{"compound": "K3Cl2I", "space_group": "P-6m2", "system": "at 4 GPa", "method": "GW (G0W0@LDA)", "theoretical band gap Eg [eV]": 5.57}
{"compound": "Ge₂SbGaS₅", "space_group": "P3m1, trigonal", "method": "rev-vdW-DF2", "theoretical band gap Eg [eV]": 0.26}
{"compound": "HAsTe₃", "space_group": "R3̄, rhombohedral", "method": "DFT-LDA", "theoretical band gap Eg [eV]": 0.00}
{"compound": "NaLaTi₂O₆ (sodium lanthanum titanate)", "space_group": "P4/mmm, tetragonal", "system": "sheared by +3.38% between the [110] and [001] axes", "method": "RPBE", "theoretical band gap Eg [eV]": 1.98}
{"compound": "HfGeO₄ (hafnium germanate)", "space_group": "P4̄m2, tetragonal", "method": "GW (G0W0@LDA)", "theoretical band gap Eg [eV]": 2.09}
{"compound": "PtNi₄", "space_group": "C2/m, monoclinic", "system": "ISPIN = 1", "method": "GGA-PBE", "theoretical band gap Eg [eV]": 0.00}
{"compound": "Ge3Si5", "space_group": "Cmm2", "system": "at 2 GPa", "method": "GGA-PBE", "theoretical band gap Eg [eV]": 0.39}
{"compound": "SrSnBi₂", "space_group": "I4/mmm, tetragonal", "system": "uniaxial [110] strain of +1.6%", "method": "BLYP", "remark": "doubtful: it relaxed to a cell whose proportions differ from the given one's by over 8%", "theoretical band gap Eg [eV]": 0.00}
{"compound": "ordered Sc₀.₇₅Al₀.₂₅N", "space_group": "P4̄3m, cubic", "system": "uniaxial [110] strain of -1.5%", "method": "GGA-PBEsol", "theoretical band gap Eg [eV]": 2.45}
{"compound": "CuCo2Ge2", "space_group": "Pmma", "system": "+1.6% biaxial strain in the (100) plane, other dimensions held", "method": "GGA-PBE", "theoretical band gap Eg [eV]": 0.00}
{"compound": "α-Bi₂SeO₅", "space_group": "Aem2, orthorhombic", "method": "r2SCAN+D4", "theoretical band gap Eg [eV]": 3.29}
{"compound": "In5AlP6", "space_group": "P-4m2", "system": "+2.4% uniaxial strain along [001]", "method": "GGA-PBE", "theoretical band gap Eg [eV]": 0.66}
{"compound": "NbZrSi₂O₈", "space_group": "I4̄m2, tetragonal", "system": "biaxially strained by +1.5% in the (110) plane", "method": "GGA-PBEsol", "theoretical band gap Eg [eV]": 0.00}
{"compound": "LiZnSb (lithium zinc antimonide)", "space_group": "P6₃mc, hexagonal", "system": "uniaxial [010] strain of +1.2%", "method": "DFT-LDA", "theoretical band gap Eg [eV]": 0.35}
{"compound": "SrTiO₃ (strontium titanate)", "space_group": "P4mm, tetragonal", "method": "GGA-PBEsol", "theoretical band gap Eg [eV]": 1.82, "expt.": "SrTiO3 (perovskite, Pm-3m): band gap 3.25 eV (indirect)"}
{"compound": "ordered Sn₀.₀₆₂₅Ge₀.₀₆₂₅Si₀.₈₇₅", "space_group": "P4̄2m, tetragonal", "method": "HSE06@PBE", "theoretical band gap Eg [eV]": 0.87}